{"formula": "gaseous TaCl4I", "case": "name: tetrachloroiodotantalum", "xc": "ωB97X-D3(BJ)", "maximum bond angle θ(Cl-Ta-I) [deg]": 119}